Task: estimate the r2SCAN result for the (100) BaCuSF surface in P4/nmm, no. 129.
Answer: γ$_{surf}$ 0.54 J/m²

Task: estimate the r2SCAN result for the (4-3-11) surface of Ti6Ru7Al in R-3.
Answer: γ$_{surf}$ 3.10 J/m²

Task: estimate the r2SCAN result for the (001) orthorhombic NaTaO$_3$ surface in Pnma, no. 62 (remark: may be polar).
Answer: γ$_{surf}$ 1.79 J/m²

Task: estimate the r2SCAN result for the (201) Ti$_5$Re$_3$OsPd surface in Pm, no. 6.
Answer: γ$_{surf}$ 2.86 J/m²

Q: What does r2SCAN give for the (112) LiSc$_5$Hf$_2$(AsO$_4$)$_8$ surface in I-42m, no. 121?
A: The γ$_{surf}$ is 0.99 J/m².

Q: What does r2SCAN give for the (110) Cu$_2$CdSiS$_4$ surface in Pmn2$_1$, no. 31?
A: The γ$_{surf}$ is 0.33 J/m².

Task: estimate the r²SCAN+rVV10 result for the (001) LiCa$_2$ICl$_3$F surface in P-1, no. 2.
Answer: γ$_{surf}$ 0.08 J/m²

Task: estimate the r²SCAN+rVV10 result for the (010) Sr$_{16}$Ge$_3$As$_2$Te$_7$ surface in P1, no. 1 (remark: may be polar).
Answer: γ$_{surf}$ 0.70 J/m²

Task: estimate the r2SCAN result for the (113) PaPt$_5$Al surface in P4/mmm, no. 123.
Answer: γ$_{surf}$ 1.64 J/m²

Task: estimate the r2SCAN result for the (01-2) CaHf$_4$O$_9$ surface in P-1, no. 2.
Answer: γ$_{surf}$ 1.03 J/m²

Q: What does r2SCAN give for the (101) SrLa$_2$Sb$_5$Se$_4$S$_8$ surface in P1, no. 1?
A: The γ$_{surf}$ is 0.26 J/m².

Q: What does r²SCAN+rVV10 give for the (11-20) NaPaO$_3$ surface in R3c, no. 161?
A: The γ$_{surf}$ is 1.21 J/m².

Task: estimate the r2SCAN result for the (110) cubic antiperovskite Ca$_3$SbN surface (remark: may be polar).
Answer: γ$_{surf}$ 1.69 J/m²

Q: What does r2SCAN give for a (001) slab of AgScInO$_3$(OH) in P2$_1$/m, no. 11?
A: The γ$_{surf}$ is 0.46 J/m².

Q: What does r2SCAN give for the (0001) ordered K$_{1.5}$Na$_{0.5}$Sn$_2$O$_3$ surface in R3, no. 146?
A: The γ$_{surf}$ is 0.53 J/m².

Task: estimate the r2SCAN result for the (131) AgAsO$_2$F$_2$ surface in Cmmm, no. 65.
Answer: γ$_{surf}$ 0.34 J/m²